Computed values

Compound  Symmetry  Method  Mean on-site force constant Φii of Rb [N/m]  Mean on-site force constant Φii of Nd [N/m]  Mean on-site force constant Φii of W [N/m]  Mean on-site force constant Φii of O [N/m]
RbNdW2O8  C2/c  r2SCAN  45  205  828  255